First-principles data

formula  space group  method  Be K-edge linear dichroism [Mb]  energy of the first Be K-edge peak below the conduction band minimum (BSE) [eV]
Be2GeSiP4  I-4  BSE on r²SCAN  0.80  -2.5
BeSrF4  P21/c  BSE on r²SCAN  5.52  1.0